Simulation summary

TlInP2Se6 (P-1) by r2SCAN+rVV10 => distance to the next valence band 0.06 eV
orthorhombic Mo3B (Cmcm, orthorhombic) by r2SCAN (remark: metallic, and in good metals electrons carry most of the heat) => electronic thermal conductivity by Wiedemann Franz at 300 K 15 W/(m K), bulk over shear modulus 2.42, longitudinal sound speed 6.87 km/s, transverse sound speed 3.54 km/s, mean sound speed 3.97 km/s, Debye temperature 501 K, minimum lattice thermal conductivity 1.4 W/(m K)
triclinic Ag2InAsSe4 (P1, triclinic) by r2SCAN => r2SCAN gap without the coupling 0.32 eV
SrNp(PO4)2 (Cmce) by r2SCAN => density 5.45 g/cm³
monoclinic Li5SbO4 (P21/m, monoclinic) by r2SCAN => hole mass (at 14° from a) 1.0 m_e, hole mass (at 14° from the normal to the ab plane) 6.8 m_e, hole mass (along b) 6.9 m_e
trigonal KLiPuBr6 (P-31c, trigonal) by r2SCAN+rVV10 => effective density of valence states at 300 K 1e+20 per cm³, distance to the next valence band of its spin 0.00 eV, distance to the valence top of the other spin 0.44 eV
CaLaIn2 (I4/mmm) by r2SCAN => electrons per atom (filled shells, La 5d) 2.3, band centre from the Fermi level (filled shells, La 5d) -1.69 eV, electrons per atom (filled shells, La 4f) 0.1, band centre from the Fermi level (filled shells, La 4f) -0.92 eV, electrons per atom (filled shells, In 5s) 1.2, band centre from the Fermi level (filled shells, In 5s) -5.37 eV
rhombohedral SrCa2Ni9 (R-3m, rhombohedral) by r2SCAN => site moments (Sr) -0.04 μB, site moments (Ca) -0.06 μB
Hf2GeC (P63/mmc) by r2SCAN => quadrupole coupling size (Ge) 95.2 MHz, highest NQR line (Ge) 15.9 MHz, field gradient Vzz (C) 0.18 ×10²¹ V/m², field gradient's asymmetry (C) 0.00
triclinic C13H11CoNO6 (P-1, triclinic) by r2SCAN+rVV10 => effective density of valence states at 300 K 9.6e+20 per cm³, distance to the next valence band of its spin 0.08 eV, distance to the valence top of the other spin 0.52 eV
orthorhombic BaSO4 (Cmcm, orthorhombic) by r2SCAN => nearest neighbours (S–O) 1.48 Å, nearest neighbours (Ba–O) 2.71 Å
BaPdAlSi2 (I-4m2) by r2SCAN => field gradient Vzz (Si) 2.80 ×10²¹ V/m², field gradient's asymmetry (Si) 0.01
trigonal Pb5Ge3O11 (P3, trigonal) by r2SCAN => energy above hull 0.0 meV/atom, cohesive energy 4.57 eV/atom, density 7.25 g/cm³, formation energy with spin-orbit coupling -1.487 eV/atom [lab value: density 7.39 g/cm³ (trigonal, single crystal, bulk density)]
trigonal KPbBiCl6 (P-31c, trigonal) by r2SCAN+rVV10 => hole mass (in the ab plane) 2.9 m_e, hole mass (along c) 1.9 m_e
RhSi2 (Cmce) by r2SCAN => permittivity at 633 nm (ε1) 1.8, permittivity at 633 nm (ε2) 12
orthorhombic NH4LiSO4 (Pna21, orthorhombic) by r2SCAN shifted to the HSE06 gap => onset of direct absorption at 1 per μm 8.55 eV, calculated onset above band gap 1.38 eV, onset of direct absorption at 10 per μm 9.31 eV, direct absorption at 589 nm 0.00 per μm, efficiency of an ideal solar cell 0.5 μm thick by direct absorption 0.0 %